First-principles data

adsorbate-free (111) surface of CoSi2 with Si/Co/Si as its top three atomic layers, Si atom (in I2Si; bonded to 2 I, and to Co and Si of the surface) of reacted SiI4 (split into I2Si (on Co and Si) and 2 × I (on Co and Si)), at a coverage of 0.91/nm² by r2SCAN ΔSCF on r2SCAN+rVV10 geometries (remark: not checked against measurements; other products may be lower) -> Si 2p3/2 BE shift from Si with 4 bonded I neighbors in SiI4 vapor (WF of the adsorbate-free surface added) -3.38 eV, Si 2p3/2 binding-energy shift excluding final-state relaxation, with the pre-adsorption surface work function added (reference: Si bonded to 4 I in gas-phase SiI4) -0.73 eV, final-state (FS) term of the Si 2p3/2 CLS (ref. Si bound to 4 I in SiI4 gas, adsorbate-free surface WF added) -2.65 eV
HfO2 [Pca21], C on O's site next to Mg on Hf's site, charge +4, at a 4-fold site of O, C1 symmetry, local vibrational mode: the 3rd highest of 4, mostly of atoms other than the defect's C and Mg by DFT-r2SCAN (remark: its lab check passed, but had no case like this) -> ν_harm 1077 1/cm
gaseous RuF2(OH), name: difluoro(hydroxo)ruthenium by binary-encounter-Bethe (BEB) theory on G0W0 levels//ωB97X-D3(BJ) (remark: not checked against measurements) -> σ_ion (total, electron impact, 100 eV) 9.79 Å², σ_ion (total, electron impact, 200 eV) 8.64 Å², σ_ion (total, electron impact, 500 eV) 5.55 Å², σ_ion (total, electron impact, 1000 eV) 3.49 Å²
adsorbate-free TiC(100), ordered monolayer of the amine C4H11N (R-NH2 → RNH2*, R = butyl), coverage 3.57 molecules nm⁻², 1 per surface cell by BEEF-vdW on rev-vdW-DF2 geometries (remark: this kind of calculation missed its lab check; such changes were mostly too negative) -> Φ_coated − Φ_uncoated -1.94 eV
HCO adsorbed on Si-terminated Mo5Si3(110) by RPBE//rev-vdW-DF2 (remark: the same calculation in rev-vdW-DF2 missed its lab check) -> formation energy relative to CH4(g), H2O(g) and H2(g) 1.98 eV
NiSi2 [Fm-3m], Ca migration by the vacancy mechanism, on Si's site, paired with a vacancy of Si by PBEsol on r2SCAN geometries (remark: the same calculation in r2SCAN missed its lab check) -> Q at fixed vacancy concentration 0.72 eV
Hf2Si2O5N2 in the amorphous state, reaction Si-N + H2 → Si-H + H-N of one molecule with one Si-N bond, at one 1.68 Å bond picked as typical, with the attacked Si bonded to 2 O and 2 N, and the leaving N to 2 Si and 1 Hf at angles of 126° and 134° to the bond, in the product by r2SCAN+rVV10 (remark: a learned potential made the glass; the attacked bond doesn't fully break) -> interatomic distance from the attacked Si center to the leaving-group N 1.90 Å, distance from the molecule-derived attacking H to the attacked Si site 1.48 Å, distance between the attacking H of the molecule and the transferred H 3.23 Å, distance between the leaving N and the transferred H 1.02 Å
the reaction Al(C2H5)F2* → Al(C2H5)F* + F* on Al-terminated D023-ZrAl3(110) by harmonic transition-state theory on r2SCAN+rVV10//rev-vdW-DF2 (remark: the same calculation in rev-vdW-DF2 missed its lab check on barriers) -> log10 k_fwd (s⁻¹) at 200 °C 7.4, log10 k_fwd (s⁻¹) at 300 °C 8.4, log10 k_fwd (s⁻¹) at 400 °C 9.1, log₁₀(k_−1/s⁻¹), reverse step, per site with θ = 1 for each reacting adsorbate, T = 300 °C 10.5, log10 of the reactive sticking coefficient at 300 °C 0.0
substitutional Cl on the O site in amorphous In-Zn-O (In:Zn = 1:3) by HISS (remark: a learned potential made the glass; not checked against measurements; a lower hop is often missed; one hop doesn't show how mobile it is) -> site-to-site standard deviation of the lowest single-hop migration barrier of Cl in charge state +1 0.90 eV
amorphous In-Ga-Zn oxide (In:Ga:Zn = 1:1:4), Zn atom (neighbours O at 1.88, 1.89 and 1.91 Å; nearest metal Zn at 2.87 Å; 2.3 Å from the defect) at an O vacancy holding one H (charge 0; as H on metal; the missing O was bonded to 1 Ga and 2 Zn; nearest metals Ga at 1.9 Å, Zn at 2.0 Å, Zn at 2.3 Å, In at 2.8 Å and Zn at 3.5 Å) by DFT-r2SCAN (remark: not checked against measurements; a learned potential made the glass; it may ionize in a larger cell; the isotropic part lacks core polarization; this form is never the stable one in HSE06) -> A_iso(⁶⁷Zn) 15.6 MHz, smallest-magnitude ⁶⁷Zn A-tensor principal component 14.1 MHz, ⁶⁷Zn hyperfine tensor eigenvalue of second-largest magnitude 14.8 MHz, ⁶⁷Zn hyperfine principal value (largest in magnitude) 17.9 MHz
a-GaZnO (Ga:Zn = 1:1), O atom (bonded to 2 Ga and 1 Zn; 3.93 Å from the defect) at interstitial H (charge +1; as a hydroxyl; nearest metals Ga at 2.4 Å, Zn at 2.5 Å, Ga at 2.6 Å, Zn at 3.1 Å and Zn at 3.1 Å) by LAK on r2SCAN geometries (remark: such values missed their lab check; a learned potential made the glass; includes a lasting rearrangement of the glass) -> ¹⁷O QCC (C_Q) 4.89 MHz
Rh in place of one Ru atom 0.7 Å below the Ru(10-10) surface by rev-vdW-DF2 (remark: this method missed its lab check on pure metals) -> ΔE_sub (Rh from Rh(s), Ru to Ru(s)) -0.15 eV, segregation energy relative to the equivalent site 4.6 Å below the surface (negative if this site is favored) -0.09 eV
Ru substituting for Ni at the coincidence interface of Si-terminated NiSi2(111) with O-terminated α-quartz SiO2(0001), preferred site, area per solute 0.88 nm², surface cell ratio 7:4, relative rotation 19.1°, residual SiO2 strain 2.4% / 2.4% by DFT-r2SCAN (remark: an idealized interface, with no sites tried inside the SiO2; the partner has distorted) -> minimum Ru-Si distance from the solute 2.28 Å, minimum Ru-Ni distance from the solute 2.61 Å, Bader charge of the ruthenium solute -0.91 e, V_Voronoi of the Ru solute 13.5 Å3
a-In–Ga–Zn–O with cation ratio In:Ga:Zn = 2:3:1, O atom (bonded to 3 In and 1 Ga; 3.71 Å from the defect) at interstitial H (charge -1; as a hydroxyl; nearest metals Zn at 2.4 Å, Ga at 2.6 Å, In at 2.7 Å, In at 2.8 Å and Ga at 3.0 Å) by DFT-r2SCAN (remark: such values missed their lab check; a learned potential made the glass; it may ionize in a larger cell; metals trap two of the electrons, and in HSE06 such forms are almost never as stable as charge +1; the sign means little, as η is near 1) -> ¹⁷O QCC (C_Q) 3.10 MHz, electric field gradient asymmetry parameter 0.95
Al3 Pt2 [P-3m1], free-standing [0001] nanowire (d = 0.97 nm), 24 atoms per unit cell, composition Al14Pt10 by DFT-r2SCAN (remark: not checked against measurements) -> excess energy with respect to bulk at 0 K with metallic platinum as the reference for surplus atoms 0.656 eV atom⁻¹, surface energy per nominal area at 0 K (excess atoms referenced to Pt metal) 1.60 J/m2
acid hydrolysis of the Si–O bond in the SiO2 cluster model Si(OH)F2-OSiH3 by aqueous H3O⁺, 1 further explicit water, etchant at 1 mol/L, associative path by B3LYP-D4/C-PCM (remark: this method missed its lab check; with so few waters the barrier may be far off) -> rise in G at 25 °C evaluated between the same two points as the ωB97M-V barrier 113.2 kJ mol⁻¹